DFT results

DFT (r2SCAN) predicts that Ti5Sn4 (P6_3/mcm, hexagonal) has a density of 6.92 g/cm³, a signed distance to the hull of all other phases (positive above) of 18 meV per atom, an E_coh per atom of 4.43 eV/atom and a DOS at the Fermi level of 0.47 per eV per atom. DFT (r2SCAN) predicts that K5La4Si4O16F (I-4, tetragonal) has a density of 4.36 g/cm³, a signed distance to the hull of all other phases (positive above) of -13 meV per atom and an E_coh per atom of 6.02 eV/atom. DFT (PBEsol) gives La23AgAl72 (P-6m2, hexagonal) a density of 4.22 g/cm³, a signed distance to the hull of all other phases (positive above) of 28 meV per atom and a DOS at the Fermi level of 0.37 per eV per atom. r2SCAN+rVV10 gives wurtzite zinc(II) oxide (P6_3mc, hexagonal) a density of 5.75 g/cm³, a signed distance to the hull of all other phases (positive above) of -951 meV per atom and an E_coh per atom of 3.91 eV/atom. In the lab, it shows a density of 5.7 g/cm³ (hexagonal, 293 K) and a cohesive energy of 3.76 eV per atom (wurtzite).